Calculated properties

Crystal  Case  Method  Remark  r(Cl-Ge) [Å]  Cl–Ni(surf) bond length [Å]  Height h above the top non-H atom of the adsorbate-free slab [Å]
pristine NiSi(010) in the Pnma setting with b as the smallest lattice parameter  Cl atom (bonded to Ge, and to Ni of the surface; one of 2 alike) of intact adsorbed GeCl4, coverage 0.89 per nm²  r²SCAN+rVV10  the thin slab distorts; the surface is metastable, as it has a lower form; partly dissociated, with a bond stretched by over 18%; at best metastable, as a reacted form is lower  2.55  2.30  2.1